Computed values

[DFT (r2SCAN)] GaAs (F-43m) with Y on 1.56% of the Ga sites (3.4×10²⁰ cm⁻³), periodic array of neutral dopants, at the undoped r2SCAN lattice, site symmetry -43m (remark: not checked against measurements): mean nearest-neighbor distance of Y = 2.704 Å, displacement of Y from the lattice site = 0.00 Å, mean nearest-neighbor distance of the replaced atom in the undoped host = 2.454 Å